formula; space group; theory; calculated bandgap energy [eV]
orthorhombic Cs₂SnGeBrCl₅; Pmmm, no. 47; PBE+D3; 0.6